DFT results

Q: What does DFT (PBEsol) give for L21 Cu₂ZrAl?
A: The magnetization M is 0.00 μB per atom.

Q: What does r2SCAN+rVV10 give for In₄GeS₄ (No. 205)?
A: The magnetization M is 0.00 μB per atom.

Q: What does DFT (r2SCAN) give for Y₃TaPd₁₂ (No. 123)?
A: The magnetization M is 0.00 μB per atom.

Q: What does DFT (r2SCAN) give for Ta2V2AuC3 (P63/mmc) (remark: the magnetic order is undecided)?
A: The magnetization M is 0.00 μB per atom.

Q: What does DFT (r2SCAN) give for strontium dialuminate (No. 62)?
A: The magnetization M is 0.00 μB per atom.

Task: estimate the hybrid DFT (HSE06) result for Na6PdF8 (Fm-3m) (remark: the magnetic order is undecided).
Answer: magnetization M 0.00 μB per atom

Task: estimate the vdW-DF3-opt2 result for Ta₃Se₂ (No. 139).
Answer: magnetization M 0.00 μB per atom

Task: estimate the DFT (PBEsol) result for Ti₂Si₂O₇ (No. 12).
Answer: magnetization M 0.00 μB per atom